Calculated properties

| formula | symmetry | functional | remark | excess enthalpy over a mechanical mixture of P4/mmm Ta₅W₄Ru and P4/mmm Ta₅W₄Co [meV per atom] |
|---|---|---|---|---|
| tetragonal Ta₁₀W₈CoRu | I4/mmm | HSE | doubtful: it includes the strain energy of another functional's geometry | 9.260 |